- amorphous Si3N4 with 4.3 F and 4.3 NH per nm², reaction Ru(dmbd)(CO)3 → Ru(dmbd)(CO)2* + CO (Ru(dmbd)(CO)3 = tricarbonyl(2,3-dimethylbutadiene)ruthenium), 1.16 nm² cell: ωB97M-V//r2SCAN+rVV10 (remark: r2SCAN+rVV10 missed its lab check on barriers; a higher saddle may lie on the way; an unconfirmed saddle; its edge-sharing tetrahedra may be unusually reactive; one patch of a glass that a learned potential made; the slab has a lower form) transition-state energy relative to the adsorbed state 1.55 eV, transition-state energy relative to the separated reactants 0.67 eV
- amorphous RuO₂ film on Ru(0001) bearing 3.8 OH/nm² (model of the native oxide on Ru), reaction C2H3O2* → C2H3O* + O* at a full inhibitor layer of acetic acid (bound by AcOH + OH* → C2H3O2* + H2O; 3.8 per nm²), 1.57 nm² cell: RPBE//r2SCAN+rVV10 (remark: r2SCAN+rVV10 missed its lab check on layers' densities and losses; a lower path may exist; its electronic state is in doubt; one patch of a glass that a learned potential made) activation energy 2.25 eV
- clean W(110), reaction C7H18NSi* + H2O → SiMe3(NEt2) + OH* at a full inhibitor layer of (diethylamino)trimethylsilane (bound by SiMe3(NEt2) → SiC7H18N* + ½ H2; 2.0 per nm²), 1.48 nm² cell: rev-vdW-DF2//r2SCAN+rVV10 (remark: r2SCAN+rVV10 missed its lab check on layers' densities and losses) transition-state energy relative to the adsorbed state 0.94 eV, transition-state energy relative to the separated reactants 0.73 eV, reaction energy to the adsorbed products, relative to the separated reactants -0.85 eV, overall reaction energy, separated reactants to separated products -0.12 eV, E(separated products) − E(separated reactants), with the surface annealed -0.21 eV, energy required to desorb the gaseous product 0.73 eV
- clean Ru(0001), reaction C2H5S* + H2O → C2H6S + OH* at a full inhibitor layer of diethyl sulfide (bound by Et2S → C2H5S* + C2H5*; 2.5 per nm²), 1.57 nm² cell: optB88-vdW//r2SCAN+rVV10 (remark: r2SCAN+rVV10 missed its lab check on layers' densities and losses; the reference surface relaxed to a lower form) transition-state energy relative to the adsorbed state 0.92 eV, transition-state energy relative to the separated reactants 0.59 eV, reaction energy to the adsorbed products, relative to the separated reactants 0.51 eV, overall reaction energy, separated reactants to separated products 1.81 eV, energy required to desorb the gaseous product 1.30 eV
- wurtzite CoO(0001) with 5.7 bridging OH per nm² (a model of cobalt's native oxide), carrying the product of MoOF4 → MoOF3* + F*, reaction MoOF3* + H2 → MoHF3(OH)*, 1.40 nm² cell: optB88-vdW//r2SCAN+rVV10 (remark: not checked against measurements; the precursor's own reaction is doubtful; this method nearly closes the oxide's gap) transition-state energy relative to the adsorbed state 1.66 eV, transition-state energy relative to the separated reactants 1.55 eV, reaction energy to the adsorbed products, relative to the separated reactants 0.92 eV
- Si₀.₅Ge₀.₅(100) surface in which each Si–Ge dimer has OH on Si and H on Ge, with the OH alternating between the two sides of the row, reaction O-H* + MoO2Cl2 → O-MoOCl2(OH)*, 1.22 nm² cell: rev-vdW-DF2//r2SCAN+rVV10 (remark: r2SCAN+rVV10 missed its lab check on barriers; a lower, reacted state exists; one random arrangement of the alloy) transition-state energy relative to the adsorbed state 0.87 eV
- clean Mo(110), reaction [C5H4N]* + MoF6 → F* + [C5H4N]MoF5* at a full inhibitor layer of pyridine (bound by pyridine → C5H4N* + ½ H2; 4.6 per nm²), 1.54 nm² cell: rev-vdW-DF2//r2SCAN+rVV10 (remark: not checked against measurements; from a constrained structure, not a true saddle; the adsorbed precursor is ionized, so this holds only at about one per cell) transition-state energy relative to the adsorbed state 1.79 eV
- bare NiAl(110) slab, reaction MoF6 → MoF5* + F*, 0.92 nm² cell: r2SCAN+rVV10 (remark: this method missed its lab check on barriers; a higher saddle may lie on the way; a lower path may exist; other bonds change too; the adsorbed molecule has a nearly broken bond) transition-state energy relative to the adsorbed state 0.04 eV
- Ge(100)-(2×1), with one H on each dimer atom, reaction AsH3 → AsH2* + H*, 1.28 nm² cell: optB88-vdW//r2SCAN+rVV10 (remark: r2SCAN+rVV10 missed its lab check on barriers) transition-state energy relative to the adsorbed state 1.87 eV, transition-state energy relative to the separated reactants 1.61 eV
- O-Mo(PhEt)(PhEt·H)*-modified a-TiO₂ (4.1 OH per square nanometre), the chemisorbed product of O-H* + Mo(PhEt)2 → O-Mo(PhEt)(PhEt·H)*, reaction Mo(PhEt)(PhEt·H)* + H2 → MoH(PhEt)* + PhEt·H2, 1.46 nm² cell: HSE06-D3(BJ)//r2SCAN+rVV10 (remark: not checked against measurements; a lower path may exist; one patch of a glass that a learned potential made; other bonds change too; the precursor's own reaction is doubtful) transition-state energy relative to the adsorbed state 0.85 eV, transition-state energy relative to the separated reactants 0.73 eV
- a-Al₂O₃ (7.2 OH/nm²) bearing O-Co(C₅H₅)* formed by O-H* + Cp2Co → O-Co(C₅H₅)* + CpH, reaction Co(C5H5)* + H2 → CoH(C5H5)* + H* (with that H on an atom that held the fragment), 1.11 nm² cell: ωB97M-V//r2SCAN+rVV10 (remark: not checked against measurements; includes a rearrangement of the surface; one patch of a glass that a learned potential made; the precursor's own reaction is doubtful; the reference surface isn't in its lowest form; the slab has a lower form) transition-state energy relative to the adsorbed state 0.37 eV
- amorphous MoO3 with 4.1 OH per nm² (a model of molybdenum's native oxide), carrying the product of Ru(chd)(CO)3 → Ru(chd)(CO)2* + CO, reaction Ru(chd)(CO)2* + H2 → Ru(chd)(CO)(H2)* + CO, 1.46 nm² cell: r2SCAN+rVV10 (remark: not checked against measurements; an approximate top, which may be no true saddle; one patch of a glass that a learned potential made; the precursor's own reaction is doubtful) transition-state energy relative to the adsorbed state 1.34 eV, transition-state energy relative to the separated reactants 1.27 eV
- hydroxyl-covered (1̄11) face of monoclinic-phase HfO₂ with 2.3 singly coordinated and 2.3 bridging OH species per nm², reaction O-H* + RuCp2 → O-Ru(C5H5)* + CpH (RuCp2 = bis(cyclopentadienyl)ruthenium), 1.31 nm² cell: optB88-vdW//r2SCAN+rVV10 (remark: r2SCAN+rVV10 missed its lab check on barriers; the reference surface relaxed to a lower form) transition-state energy relative to the adsorbed state 1.74 eV, transition-state energy relative to the separated reactants 0.90 eV
- bare TiN(100) slab, reaction [C2H5S]* + Mo(CO)6 → [C2H5S]Mo(CO)5* + CO at a full inhibitor layer of ethanethiol (bound by EtSH → C2H5S* + ½ H2; 5.0 per nm²), 1.78 nm² cell: r2SCAN+rVV10 (remark: not checked against measurements; an unconfirmed saddle; its electronic state is in doubt; other bonds change too) transition-state energy relative to the adsorbed state 1.51 eV
- hydroxylated m-ZrO₂(1̄11) surface (4.5 bridging OH/nm²), reaction O-H* + MoO2(acac)2 → O-MoO2(acac)* + Hacac (MoO2(acac)2 = bis(acetylacetonato)dioxomolybdenum), 1.33 nm² cell: ωB97M-V//r2SCAN+rVV10 (remark: r2SCAN+rVV10 missed its lab check on barriers; includes a rearrangement of the surface) transition-state energy relative to the adsorbed state 0.95 eV
- H-passivated Si(110) with a single H bonded to every outermost Si atom, reaction Si-H* + Hf(NEtMe)4 → Si-NEtMe* + HfH(NEtMe)3 (Hf(NEtMe)4 = tetrakis(ethylmethylamido)hafnium), 1.25 nm² cell: r2SCAN+rVV10 (remark: this method missed its lab check on barriers; crowded by its periodic images; from a constrained structure, not a true saddle) transition-state energy relative to the adsorbed state 1.42 eV